DFT results

Q: What does r2SCAN+rVV10 give for C13H21NO3 (P2_1, monoclinic)?
A: The average Bader volume of C is 7.8 Å3, the average Bader volume of H is 6.7 Å3, the average Bader volume of O is 16.2 Å3 and the average Bader volume of N is 11.5 Å3.

Task: estimate the r2SCAN+rVV10 result for C8H22N2O7 (P2_1, monoclinic).
Answer: average Bader volume of C 7.0 Å3, average Bader volume of H 4.2 Å3, average Bader volume of O 18.0 Å3 and average Bader volume of N 12.3 Å3

Q: What does r2SCAN give for Sr2AgZn6Al (C2/m)?
A: The average Bader volume of Sr is 21.2 Å3, the average Bader volume of Ag is 26.6 Å3, the average Bader volume of Zn is 21.3 Å3 and the average Bader volume of Al is 19.8 Å3.

Task: estimate the r2SCAN result for Ti5VMn4 (P4/mmm, tetragonal).
Answer: average Bader volume of Ti 11.5 Å3, average Bader volume of V 17.8 Å3 and average Bader volume of Mn 18.1 Å3

Q: What does r2SCAN give for Li6GeO4Br2 (F-43m, cubic)?
A: The average Bader volume of Li is 3.4 Å3, the average Bader volume of Ge is 7.9 Å3, the average Bader volume of O is 18.4 Å3 and the average Bader volume of Br is 37.5 Å3.

Task: estimate the r2SCAN+U+rVV10 result for K3Cr2Cl7 (I4/mmm).
Answer: average Bader volume of K 21.7 Å3, average Bader volume of Cr 10.7 Å3 and average Bader volume of Cl 30.5 Å3

Task: estimate the r2SCAN result for La3CoGa3Sn2 (P-62m, hexagonal).
Answer: average Bader volume of La 23.7 Å3, average Bader volume of Co 17.6 Å3, average Bader volume of Ga 21.8 Å3 and average Bader volume of Sn 33.2 Å3

Q: What does r2SCAN give for TaPd6Au (P4/mmm, tetragonal)?
A: The average Bader volume of Ta is 12.5 Å3, the average Bader volume of Pd is 15.5 Å3 and the average Bader volume of Au is 17.9 Å3.

Task: estimate the r2SCAN+rVV10 result for La5AgBi3 (P6_3/mcm, hexagonal).
Answer: average Bader volume of La 26.3 Å3, average Bader volume of Ag 27.9 Å3 and average Bader volume of Bi 41.5 Å3

Q: What does r2SCAN give for Ca2Pt3In5 (Cmc21)?
A: The average Bader volume of Ca is 13.8 Å3, the average Bader volume of Pt is 27.9 Å3 and the average Bader volume of In is 21.5 Å3.

Task: estimate the r2SCAN result for YbGa2Al2 (I4/mmm, tetragonal).
Answer: average Bader volume of Yb 17.5 Å3, average Bader volume of Ga 27.4 Å3 and average Bader volume of Al 11.5 Å3

Q: What does r2SCAN+rVV10 give for LaYGeCl2 (P3m1)?
A: The average Bader volume of La is 22.8 Å3, the average Bader volume of Y is 16.6 Å3, the average Bader volume of Ge is 35.2 Å3 and the average Bader volume of Cl is 32.4 Å3.

Q: What does r2SCAN give for ThCr2Si2-type SrCo2Si2 (I4/mmm, tetragonal)?
A: The average Bader volume of Sr is 17.3 Å3, the average Bader volume of Co is 14.8 Å3 and the average Bader volume of Si is 17.9 Å3.

Q: What does r2SCAN give for Nb2Mn3Ni (P6_3/mmc, hexagonal)?
A: The average Bader volume of Nb is 15.9 Å3, the average Bader volume of Mn is 13.0 Å3 and the average Bader volume of Ni is 14.5 Å3.

Task: estimate the r2SCAN result for La3BO3N2 (Pnma, orthorhombic).
Answer: average Bader volume of La 18.3 Å3, average Bader volume of B 2.2 Å3, average Bader volume of O 13.8 Å3 and average Bader volume of N 15.7 Å3

Q: What does r2SCAN give for Ag3AuIn2 (Cmmm)?
A: The average Bader volume of Ag is 18.3 Å3, the average Bader volume of Au is 21.6 Å3 and the average Bader volume of In is 18.8 Å3.

Q: What does r2SCAN give for h-magnesium oxide?
A: The average Bader volume of Mg is 4.8 Å3 and the average Bader volume of O is 17.2 Å3.

Task: estimate the r2SCAN result for α-praseodymium metaborate.
Answer: average Bader volume of Pr 16.1 Å3, average Bader volume of B 1.4 Å3 and average Bader volume of O 13.8 Å3

Q: What does r2SCAN give for Ca3MgGa3 (Cmcm)?
A: The average Bader volume of Ca is 16.2 Å3, the average Bader volume of Mg is 12.2 Å3 and the average Bader volume of Ga is 39.5 Å3.

Q: What does r2SCAN give for Sr2Mg3InSn4 (P-4m2, tetragonal)?
A: The average Bader volume of Sr is 22.8 Å3, the average Bader volume of Mg is 8.1 Å3, the average Bader volume of In is 29.9 Å3 and the average Bader volume of Sn is 46.5 Å3.

Q: What does r2SCAN+rVV10 give for MgAl2Te2Se2 (P1, triclinic)?
A: The average Bader volume of Mg is 7.3 Å3, the average Bader volume of Al is 7.3 Å3, the average Bader volume of Te is 48.5 Å3 and the average Bader volume of Se is 40.9 Å3.

Q: What does r2SCAN give for FeNi (Pmma, orthorhombic)?
A: The average Bader volume of Fe is 10.7 Å3 and the average Bader volume of Ni is 11.8 Å3.

Task: estimate the r2SCAN result for Y4PSe3 (Cmmm, orthorhombic).
Answer: average Bader volume of Y 15.9 Å3, average Bader volume of P 30.7 Å3 and average Bader volume of Se 32.0 Å3

Task: estimate the r2SCAN result for La2RhN3 (Immm, orthorhombic).
Answer: average Bader volume of La 18.6 Å3, average Bader volume of Rh 16.2 Å3 and average Bader volume of N 13.1 Å3